Simulation summary

At the SOGGA level, AlB2-type HfB2 (P6/mmm) (+2% uniaxial strain along [1-100], other dimensions held) shows a lowest optical phonon frequency at Γ (imaginary shown as negative) of 441.5 cm^-1.
At the rev-vdW-DF2 level, SrPtSn2Si (I4mm) shows a lowest optical phonon frequency at Γ (imaginary shown as negative) of 72.26 cm^-1.
According to HSE, AgV$_{3}$ (Cmmm) has a lowest optical phonon frequency at Γ (imaginary shown as negative) of 31.58 cm^-1.
According to GGA-PBEsol, GeMgPdPt (Pmmm) has a lowest optical phonon frequency at Γ (imaginary shown as negative) of 63.53 cm^-1.